First-principles data

DFT-PBEsol run on orthorhombic Cd4SnTe5 in Imm2 finished: conduction-band effective mass = 0.50 mₑ